Computed values

GeSiO4 in P321
functional: rigid-ion Morse (force field)
volume: 18.2 Å³ per atom

trigonal ordered Sn0.2Si0.8C in P3m1, -1% [0001] uniaxial strain
functional: GFN1-xTB (tight binding)
volume: 11.6 Å³ per atom

trigonal BeMgO2 in P3m1
functional: AM05
volume: 9.7 Å³ per atom

LaZn3Si2 in P6/mmm, started as P63/m
functional: MACE-MPA-0 (machine-learned potential)
volume: 18.2 Å³ per atom

SnGeSiO6 in P2
functional: MACE-MPA-0 (machine-learned potential)
volume: 17.6 Å³ per atom

orthorhombic TaNb2C3 in Immm
functional: DFT (LDA)
volume: 10.9 Å³ per atom

orthorhombic AuSbPI in Pmc21
functional: PBE+D3(BJ)
volume: 24.4 Å³ per atom

orthorhombic HfTaCSn in Pmm2
functional: DFT-PBE
volume: 20.1 Å³ per atom